DFT results

Calculations on HfZrTa2Ge2 (space group I4mm) (+0.5% strain applied along the [110] axis) with DFT-r2SCAN yield a density of states within about 0.2 eV of the Fermi level of 0.402 states/eV per atom, an energy relative to the unstrained cell of 0.498 meV/atom and a uniaxial stress, positive in tension of 1.613 GPa.
With DFT-r2SCAN, we obtain for MgHg2Zn3Se6 (space group P3m1) a calculated smallest direct gap of 0.649 eV.
With DFT-r2SCAN, we obtain for SrMgTiPt2 (space group I-4m2) an energy of formation of -0.82 eV/atom.
With HSE12s, we obtain for LaLiSTe (space group R-3m) a volume of 27.7 Å³/atom.
With DFT-PBEsol, we obtain for NaAlHfO4 (space group I-4) a lowest optical phonon at the zone centre (negative if imaginary) of 123.7 cm⁻¹.
With DFT-PBEsol, we obtain for Sc2InN3 (space group Immm) a volume of 11.7 Å³/atom.
Calculations on Ba6NaCd2In3 (space group Immm) (+2% (010) biaxial strain) with DFT-HSE06 yield a density of states within about 0.4 eV of the Fermi level of 0.722 states/eV per atom, an energy relative to the unstrained cell of 3.008 meV/atom and a mean in-plane stress, positive in tension of 0.552 GPa.
With rev-vdW-DF2, we obtain for CdI2-type HfS2 a lowest optical phonon at the zone centre (negative if imaginary) of 148.1 cm⁻¹, a mean lattice thermal conductivity at 300 K of 12.47 W/(m K), a lattice thermal conductivity across the c axis at 300 K of 17.22 W/(m K), a lattice thermal conductivity along the c axis at 300 K of 2.981 W/(m K) and a mean lattice thermal conductivity at 300 K with a single isotope of each element of 12.56 W/(m K).
Calculations on L12-ordered Pt3Ni ([110]–[001] shear strain: +6.75%) with r²SCAN+rVV10 (remark: doubtful: the cells may be in different spin or electronic states, so their differences needn't come from the stated change) yield an energy relative to the unstrained cell of 13.71 meV/atom.
With LAK, we obtain for hexagonal Ta2N (space group P-31m) a volume of 13.7 Å³/atom.
With AM05, we obtain for Ti4TaV3C4 (space group R3m) a density of states within about 0.4 eV of the Fermi level of 0.834 states/eV per atom.
With GW (G0W0@PBEsol), we obtain for SrCaZrPbO6 (space group R3) (+0.8% strain applied along the [1-100] axis) a calculated band gap of 3.63 eV.
Calculations on CaCdV2O7 (space group C2) with DFT-PBEsol yield a transverse speed of sound in a polycrystal of 2.703 km/s and an elastic Debye temperature of 372.4 K.
Calculations on MgZr3P (space group Pm-3m) with DFT (LDA) yield an energy of formation of -0.35 eV/atom.
With DFT-PBEsol, we obtain for Pb5SnS5Se (space group P3m1) (+1.2% (0001) biaxial strain) an energy relative to the unstrained cell of 1.825 meV/atom and a mean in-plane stress, positive in tension of 0.936 GPa.
With PET-OMat-S (machine-learned potential), we obtain for Cs4BeAs2 (space group R-3m) a bulk modulus of 11 GPa.
With DFT-HSE06, we obtain for titanite-type CaGe2O5 (space group C2/c) (-1% strain applied along the [010] axis) a calculated smallest direct gap of 4.723 eV.
Calculations on La2Sc2Ge2N (space group I4/mmm) with PET-MAD-S 1.6 (machine-learned potential) yield a volume of 22.0 Å³/atom.
Calculations on PdAuAgSn (space group I-4m2) with DFT-HSE06 yield an energy of formation of -0.29 eV/atom.
With DFT-HSE06, we obtain for InGeSb (space group R-3m) a volume of 31.1 Å³/atom.
With HSE06+D3, we obtain for CuC2N3 (space group Cmcm) a calculated band gap of 3.92 eV.
Calculations on LiAg2NbSe3S (space group Cm) with PBE0 yield a calculated band gap of 2.85 eV.
Calculations on La4In4SeS (space group C2/m) with HISS+SOC yield a density of states within about 0.2 eV of the Fermi level of 0.221 states/eV per atom.
Calculations on CdSnS3 (space group R-3) with r²SCAN+D3(BJ) (remark: without LO-TO splitting) yield a top optical phonon of 348 cm-1.